Computed values

We ran r²SCAN on the point defect Ag_i in SnIn2HgS6 (I4_1/amd) (remark: may include the filling of a band) and found that its binding energy for single-Ag insertion is 0.03 eV.
When the point defect Ag_i in In2Mg29Te32 (P-42m) is calculated with r2SCAN+rVV10 (remark: may include the filling of a band), the binding energy for single-Ag insertion is -0.15 eV.
We ran r2SCAN+rVV10 on the point defect Ag_i in In8BeZn4CdPbSe20 (P1) and found that its binding energy for single-Ag insertion is -0.01 eV, its relaxation volume Ω_rel of an interstitial silver atom is 33.8 Å^3 and its net spin moment change of the simulation cell after inserting one silver atom is 0.99 μB.
We ran r2SCAN+rVV10 on the point defect Ag_i in Cd15Hg11Te20Se6 (R3m) (remark: may include the filling of a band) and found that its binding energy for single-Ag insertion is -1.04 eV.
We ran r2SCAN+rVV10 on interstitial Ag in PbZn5BeIn8Se20 (I-4) (remark: may include the filling of a band) and found that its binding energy for single-Ag insertion is 0.05 eV.
We ran r2SCAN+rVV10 on interstitial Ag in Mg2SnTe4 (I-4) (remark: may include the filling of a band) and found that its binding energy for single-Ag insertion is -0.52 eV.
When the point defect Ag_i in Hg3Te2Se (C2) is calculated with r2SCAN+rVV10 (remark: may include the filling of a band), the binding energy for single-Ag insertion is -0.97 eV.
We ran r2SCAN+rVV10 on the point defect Ag_i in SnIn8Hg2Se3S13 (Cm) (remark: may include the filling of a band) and found that its binding energy for single-Ag insertion is -0.18 eV.
When the point defect Ag_i in Be4CdTe5 (I-4m2) is calculated with r2SCAN+rVV10, the binding energy for single-Ag insertion is -2.50 eV, the relaxation volume Ω_rel of an interstitial silver atom is 13.2 Å^3 and the net spin moment change of the simulation cell after inserting one silver atom is 1 μB.
We ran r²SCAN on the point defect Ag_i in LuSb3O9 (P2_1/m) (remark: may include the filling of a band) and found that its binding energy for single-Ag insertion is -2.07 eV.
When the point defect Ag_i in Cd14PbTe16 (P-42m) is calculated with r2SCAN+rVV10 (remark: may include the filling of a band), the binding energy for single-Ag insertion is 0.49 eV.
We ran r2SCAN+rVV10 on the point defect Ag_i in VLi3Se4 (I-42m) (remark: with one Li atom pushed out of its site, may include the filling of a band) and found that its binding energy for single-Ag insertion is -0.12 eV.
When the point defect Ag_i in VCd28Li3Se32 (R3) is calculated with r2SCAN+rVV10, the binding energy for single-Ag insertion is 0.02 eV, the relaxation volume Ω_rel of an interstitial silver atom is 5.6 Å^3 and the net spin moment change of the simulation cell after inserting one silver atom is 1 μB.
When the point defect Ag_i in Zr3CdSe3S4 (R-3) is calculated with r2SCAN+rVV10 (remark: may include the filling of a band), the binding energy for single-Ag insertion is -0.52 eV.
We ran r2SCAN+rVV10 on the point defect Ag_i in SnIn8Cd2Se3S13 (R3m) (remark: may include the filling of a band) and found that its binding energy for single-Ag insertion is 0.06 eV.
When interstitial Ag in PbHg6Al8Te20 (I-4) is calculated with r²SCAN (remark: may include the filling of a band), the binding energy for single-Ag insertion is 0.24 eV.